Calculated properties

| compound | case | theory | remark | quadrupole coupling C_Q of ⁷¹Ga [MHz] |
|---|---|---|---|---|
| amorphous In-Ga oxide (In:Ga = 1:5) | Ga atom (bonded to 4 O at 1.82 to 1.88 Å), defect-free, quenched sample 2 | r2SCAN with semicore states | such values missed their lab check; a learned potential made the glass | -14.6 |
| amorphous indium gallium zinc oxide with an atomic ratio of In:Ga:Zn = 1:3:2 | Ga atom (bonded to 5 O; to 4 O without the defect; 2.48 Å from the defect) at interstitial H (charge -1; as a hydroxyl; nearest metals Ga at 2.4 Å, Ga at 2.5 Å, Zn at 2.6 Å, Zn at 2.7 Å and In at 2.8 Å) | LAK on r2SCAN geometries | such values missed their lab check; a learned potential made the glass; metals trap two of the electrons, and in HSE06 such forms are almost never as stable as charge +1 | 20.4 |